Computed values

compound, space group, case, theory, remark, result
trigonal CdHg2S3, "P3m1, #156", "In(Cd), 1/4 substitution", WC, doubtful: it includes the strain energy of another functional's geometry, ΔE_sub 0.33 eV
ScNi2, Fd-3m, "neutral Ni vacancy, 24-atom cell", r2SCAN meta-GGA, -, average outward relaxation of the first-neighbor shell around the defect -0.020 Å; max. displacement of host atoms 0.022 Å